{"compound": "diamond cubic Si", "system": "iron-tin pair (Fe_i–Sn_Si), charge +1, spin 3/2, about C2v symmetry, nucleus: Si with 4 Si at 2.33 to 2.36 Å, 4.8 Å from the atom with the most spin, mean of 2 alike", "method": "HSE06 hybrid DFT", "net spin on the atom (in its Voronoi cell) [electrons]": 0.008, "net s spin on the atom (in its PAW sphere) [electrons]": 0.001, "net p spin on the atom (in its PAW sphere) [electrons]": 0.004, "net d spin on the atom (in its PAW sphere) [electrons]": 0.001}